## rhombohedral FrK2Au3Bi2 (space group R-3m)
HSE06 results
calculated band gap Eg: 1.38 eV

## monoclinic AgAuS2 (space group C2/m)
PBEsol results
calculated band gap Eg: 0.00 eV

## orthorhombic BaCaCdAsBi (space group Cmc21)
HSE06 results
calculated band gap Eg: 0.81 eV

## HBiSe2O6 (space group Cmc21), sheet, 2 layers
r2SCAN+D3(BJ) results
remark: doubtful: the cell may not be fully relaxed
calculated band gap Eg: 3.70 eV

## hexagonal RuO3 (ruthenium(VI) oxide) (space group P6322), (11-20) surface, 7.1 Å slab
PBEsol+DMFT results
calculated band gap Eg: 0.00 eV

## monoclinic Co3PtPd2(100) surface (space group C2/m), 21.9 Å slab
HSE06 results
calculated band gap Eg: 0.00 eV

## tetragonal Fe6PtPdNi2 (space group P4mm)
HSE06 results
calculated band gap Eg: 0.00 eV

## CoI3 (space group R-3)
evGW0@r2SCAN results
calculated band gap Eg: 2.12 eV

## rhombohedral ZrSe2 (zirconium(IV) selenide) (space group R-3m)
rVV10 results
calculated band gap Eg: 0.22 eV
observed: ZrSe2 (phase not stated): band gap 1.2 eV (single crystal, 298 K, indirect, E perpendicular to c, optical transmission)

## Hf6N5 (space group C2/m), (110) surface, 9.1 Å film
HSE06 results
calculated band gap Eg: 0.00 eV

## half-Heusler VCoGe
SCAN results
calculated band gap Eg: 0.97 eV

## CoPtSe4 (space group P2/m), sheet, 2 layers
HSE06 results
calculated band gap Eg: 0.00 eV

## Mg2CuAl, (0001) film, about 13 Å thick (on the ordered crystal's own axes)
vdW-DF3-opt2 results
calculated band gap Eg: 0.00 eV

## BiSbTe2Se, two-dimensional structure
PBEsol+D3 results
calculated band gap Eg: 0.64 eV

## Ca2Ni3CuSi2 (space group P3m1), (11-20) surface, 7.9 Å film
HSE12s results
calculated band gap Eg: 0.00 eV

## InGa2TeSe2 (space group Cm), sheet, 1 layer
PBEsol+D3(BJ) results
calculated band gap Eg: 1.20 eV

## tetragonal Au2In(101) surface (space group I4/mcm), 6.8 Å slab
LDA results
calculated band gap Eg: 0.00 eV

## ZrTaO4 (space group P21/c)
HSE06 results
calculated band gap Eg: 0.00 eV

## tetragonal MoRh3Zn2(101) surface (space group P4/mmm), 10.9 Å slab
HSE06 results
calculated band gap Eg: 0.00 eV

## CaZrIr2Al (space group I-4m2), (100) surface, 6.3 Å film
vdW-DF3-opt1 results
calculated band gap Eg: 0.00 eV

## monoclinic Ag4Cu (space group C2/c)
HISS results
calculated band gap Eg: 0.00 eV

## orthorhombic Zr2TiN(010) surface (space group Immm), 6.1 Å slab
r2SCAN+SOC results
calculated band gap Eg: 0.00 eV

## hexagonal Ti3Cu4Ge2(10-10) surface (space group P-62m), 21.2 Å slab
PBEsol results
calculated band gap Eg: 0.00 eV

## MnHgSe2 (space group R-3m), (11-20) surface, 5.0 Å film
PBEsol+DMFT results
calculated band gap Eg: 0.00 eV